When Hf substituting for Zr (8-fold site) in Zr5CuSb3 [P63/mcm] (1 in 20) is calculated with HSE06, the density of electronic states g(E) within roughly 0.4 eV on either side of the Fermi level is 0.452 states/eV per atom.
We ran r2SCAN on the Mg_Sn⁰ defect in Mg₅Sn₂ [C2/c] (cell size N_atoms = 28) and found that its average outward relaxation of the first-neighbor shell around the defect is -0.037 Å and its largest displacement of a host atom is 0.107 Å.
We ran HSE12s on a free-standing 2D crystal of Se₁₀Sn₃Zr₂ [C2/m] (1L nanosheet) and found that its E_vac − E_VBM is 6.49 eV.
When a free-standing 2D crystal of MoSTe [Pmmn] (layer count 2) is calculated with MACE-MPA-0+D3(BJ) (machine-learned potential), the energy of cleavage is 0.56 J/m2.
When PbRhSn [Ima2] is calculated with HSE06, the calculated energy gap is 0.00 eV.
When the (100) surface of D022 MoNi₃ [I4/mmm] (slab thickness = 7.1 Å) is calculated with HSE06, the density of electronic states g(E) within roughly 0.2 eV on either side of the Fermi level is 0.467 states/eV per atom.
We ran LDA+U on a free-standing 2D crystal of CrF₆Ge₂ [P1̄] (1L nanosheet) and found that its E_vac − E_VBM is 5.30 eV.
When Au₃Ga₂Pd₃ [P6̄2m] is calculated with HSE06, the density of electronic states g(E) within roughly 0.4 eV on either side of the Fermi level is 0.317 states/eV per atom.